DFT results

Formula  Symmetry  Functional  Remark  Formation energy per atom [eV per atom]  observed
CaCu2GeSi  I4mm, tetragonal  PBEsol  -  -0.44  -
MoTaW2  Imm2, orthorhombic  PBEsol  -  -0.10  -
C4NbTa2Ti  P4/mmm, tetragonal  r²SCAN+rVV10  doubtful: it includes the strain energy of another functional's geometry  -0.81  -
Hf2S3TaTe3  P3m1, trigonal  rVV10  -  -0.99  -
chalcopyrite As2GeZn  I-42d, tetragonal  PBEsol  -  -0.13  formation enthalpy -0.19 eV/atom
In2N4ScY  C2/m, monoclinic  r²SCAN+D3(BJ)-ATM  -  -1.04  -
AlTi2  P63/mmc, hexagonal  rev-vdW-DF2  -  -0.32  -
LaO8Ta2Y  P2, monoclinic  HSE06  -  -3.37  -
GeSi  Pnnm, orthorhombic  HSE06  doubtful: it includes the strain energy of another functional's geometry  0.02  -
C6Si2TaW3  P3m1, trigonal  MACE-MPA-0 (machine-learned potential)  -  0.20  -
MgHg2Zn2S5  I-4m2  HSE06  -  -0.79  -
Na2SrSnI6  R3  LDA  doubtful: it includes the strain energy of another functional's geometry  -1.44  -
N3Sc2Y  P21/m, monoclinic  PET-OMAD-S (machine-learned potential)  -  -1.98  -
InPt3  P63/mmc, hexagonal  PBEsol  -  -0.32  -
Cs2CN2  C2/m  MACE-MPA-0 (machine-learned potential)  -  -0.51  -
PSnW2  P4mm, tetragonal  HSE06  -  0.09  -
LaMg6Sc  P4/mmm, tetragonal  PBEsol  -  -0.06  -
FI2KSn  P21/m, monoclinic  r2SCAN  doubtful: it includes the strain energy of another functional's geometry  -1.68  -
CuHfMoZr  P4mm, tetragonal  SevenNet-0 (machine-learned potential)  doubtful: it relaxed to a cell whose proportions differ from the given one's by over 8%  -0.19  -
O6Ta3W  R3, rhombohedral  PBEsol  -  -2.01  -
La2PdSi3  Pmm2, orthorhombic  PBEsol  -  -0.92  -
BGa3P4  R3m, rhombohedral  r2SCAN  -  -0.32  -
NaRhS2  R-3m, rhombohedral  RPA@r²SCAN  -  -0.97  -
CoCu2Ni3  P2/m, monoclinic  MS-B86bl  doubtful: it includes the strain energy of another functional's geometry  0.05  -